DFT results

Compound	Space group	System	Method	Calculated widest gap near the Fermi level [eV]	Calculated gap between filled and empty levels [eV]
Pb2HfSnO6	R3	neutral Pb vacancy (site 1 of 2), 30-atom cell	r²SCAN	2.466	0.203